First-principles data

compound & space group & functional & result \\
\hline
Bi₂Pd₅ & C2/m & r²SCAN & mean atomic volume 18.1 Å³ per atom \\
K2ZnF4 & I4/mmm & HSE06 & computed VBM–CBM gap 6.73 eV \\